{"formula": "Ga1 In1 O4 Zn1", "sg": "P2/m", "case": "gallium-site vanadium, cation-ordered structure, total magnetic moment 1 μB for q = +1 and 2 μB for q = 0", "xc": "r2SCAN", "remark": "one charge would lose its carrier to a band; this method missed its lab check", "transition level above valence band (+1/0) [eV]": 1.92, "transition level below conduction band (+1/0) [eV]": -0.13}
{"formula": "bixbyite In2O3", "sg": "Ia-3", "case": "N on O's site next to N on O's site, in its lowest form at each charge", "xc": "DD-r2SCAN", "remark": "not checked against measurements", "transition level above valence band (+2/+1) [eV]": 3.03, "pressure coefficient of the transition level's height above the valence band (+2/+1) [meV/GPa]": -21, "pressure coefficient of the transition level's depth below the conduction band (+2/+1) [meV/GPa]": 57}